Computed values

Within HSE06 on r²SCAN geometries, a Ga atom (bonded to 5 O; to 4 O without the defect; 3.88 Å from the defect) at an O vacancy holding one H (charge -1; as H on metal; the missing O was bonded to 1 In, 2 Ga and 1 Zn; nearest metals Zn at 1.5 Å, Ga at 1.8 Å, Ga at 2.1 Å, Zn at 2.6 Å and In at 3.6 Å) in a-In–Ga–Zn–O with cation ratio In:Ga:Zn = 2:3:1 (remark: such values missed their lab check; a learned potential made the glass; metals trap two of the electrons, and in HSE06 such forms are almost never as stable as charge +1) is found to have a ⁷¹Ga quadrupole coupling constant (C_Q) of -12.5 MHz.
Within LAK on r²SCAN geometries, a Ga atom (bonded to 5 O; 2.99 Å from the defect) at interstitial H (charge +1; as a hydroxyl; nearest metals Ga at 2.2 Å, Ga at 2.3 Å, Ga at 2.6 Å, Ga at 2.9 Å and Ga at 2.9 Å) in amorphous form of Ga2O3 (remark: such values missed their lab check; a learned potential made the glass; includes a lasting rearrangement of the glass) is found to have a ⁷¹Ga quadrupole coupling constant (C_Q) of -20.8 MHz.
A Ga atom (bonded to 4 O; 2.87 Å from the defect) at an O vacancy holding two H (charge 0; as two H on metals; the missing O was bonded to 1 Ga and 3 Zn; nearest metals Ga at 1.9 Å, Zn at 2.0 Å, Zn at 2.0 Å, Zn at 2.3 Å and Ga at 3.4 Å) in a-In–Ga–Zn–O with cation ratio In:Ga:Zn = 1:3:6 was studied in HSE06 on r²SCAN geometries (remark: such values missed their lab check; a learned potential made the glass), where its ⁷¹Ga quadrupole coupling constant (C_Q) equals -10.8 MHz.
A Ga atom (bonded to 5 O; 3.44 Å from the defect) at an O vacancy holding one H (charge +1; as H on metal; the missing O was bonded to 3 In and 1 Zn; nearest metals In at 2.0 Å, In at 2.2 Å, Zn at 2.3 Å, In at 2.4 Å and Zn at 3.2 Å) in amorphous In-Ga-Zn oxide (In:Ga:Zn = 4:1:1) was studied in LAK on r²SCAN geometries (remark: such values missed their lab check; a learned potential made the glass), where its ⁷¹Ga quadrupole coupling constant (C_Q) equals 13.0 MHz.
A Ga atom (bonded to 5 O; 2.85 Å from the defect) at an O vacancy holding one H (charge -1; as H on metal; the missing O was bonded to 3 Ga and 1 Zn; nearest metals Ga at 2.0 Å, Ga at 2.2 Å, Ga at 2.4 Å, Zn at 2.4 Å and Ga at 3.0 Å) in a-In–Ga–Zn–O with cation ratio In:Ga:Zn = 1:3:2 was studied in r2SCAN (remark: such values missed their lab check; a learned potential made the glass; it may ionize in a larger cell; metals trap two of the electrons, and in HSE06 such forms are almost never as stable as charge +1; includes a lasting rearrangement of the glass; the sign means little, as η is near 1), where its ⁷¹Ga quadrupole coupling constant (C_Q) equals 15.3 MHz and its asymmetry parameter η of the electric field gradient tensor equals 0.90.
A Ga atom (bonded to 4 O at 1.81 to 1.90 Å) in low-density a-InGaZnO4 (ρ = 5.24 g/cm³) (defect-free, melt-quenched sample 6) was studied in HSE06 on r²SCAN geometries (remark: such values missed their lab check; a learned potential made the glass), where its ⁷¹Ga quadrupole coupling constant (C_Q) equals -16.1 MHz.
A Ga atom (bonded to 4 O at 1.81 to 1.88 Å) in a-In–Ga–Zn–O with cation ratio In:Ga:Zn = 2:2:1 (defect-free, melt-quenched sample 3) was studied in r²SCAN with semicore states (remark: such values missed their lab check; a learned potential made the glass), where its ⁷¹Ga quadrupole coupling constant (C_Q) equals -23.5 MHz.
Within r2SCAN, a Ga atom (bonded to 4 O; 2.49 Å from the defect) at an O vacancy holding two H (charge +2; as one H on metal and a hydroxyl; the missing O was bonded to 2 In, 1 Ga and 1 Zn; nearest metals In at 2.0 Å, In at 2.2 Å, Ga at 2.2 Å, Zn at 2.9 Å and Ga at 3.4 Å) in a-In–Ga–Zn–O with cation ratio In:Ga:Zn = 3:1:2 (remark: such values missed their lab check; a learned potential made the glass) is found to have a ⁷¹Ga quadrupole coupling constant (C_Q) of -12.0 MHz and an asymmetry parameter η of the electric field gradient tensor of 0.83.